First-principles data

Q: What does SCAN+rVV10 give for FeCo2Ni (space group P2/m)?
A: The formation enthalpy is -0.08 eV/atom.

Task: estimate the DFT-PBEsol result for VCuTe2 (space group P21/m) (spins up-up-down-down).
Answer: net magnetization 0.00 μB per atom